Computed values

Formula; Symmetry; Functional; Volume [Å³/atom]
tetragonal Cs2KSnOF5; I4mm, No. 107; HSE06 hybrid DFT; 20.2
rhombohedral Nb6Mo; R-3, No. 148; GFN1-xTB (tight binding); 18.6